First-principles data

LDA predicts that ordered ZnS0.2Se0.4Te0.4 [Cm] has a mean electron effective mass of 0.07 electron masses. PBE+D3(BJ) predicts that a nanosheet of ordered Sb2S1.5Te1.5 [C2/m] (2L) has a mean electron effective mass of 0.12 electron masses. GLLB-SC gives ordered Mg0.25Cd0.5Zn0.25Te0.75S0.25 [P1] a mean electron effective mass of 0.15 electron masses. PBE+D3(BJ) predicts that a nanosheet of ZrAsBr [P3m1] (3L) has a mean electron effective mass of 1.39 electron masses. PBEsol gives PbGe3Te4 [Cm] a mean electron effective mass of 0.20 electron masses. GLLB-SC predicts that Sn4SeS7 [P3m1] has a mean electron effective mass of 0.42 electron masses. LDA predicts that Mg4Si3GeN8 [P1] has a mean electron effective mass of 0.35 electron masses. LDA predicts that MgCdZn6O8 [Cm] has a mean electron effective mass of 0.17 electron masses. optB86b-vdW predicts that BaPbHfSnO6 [I-4] has a mean electron effective mass of 0.42 electron masses. rev-vdW-DF2 gives ordered W0.5Mo0.5O3 [Pm] (remark: doubtful) a mean electron effective mass of 0.74 electron masses. PBEsol+D3 gives ordered CdS0.25Te0.25Se0.5 [Pm] a mean electron effective mass of 0.06 electron masses. PBEsol gives NaTlGa2Te4 [I422] a mean electron effective mass of 0.18 electron masses.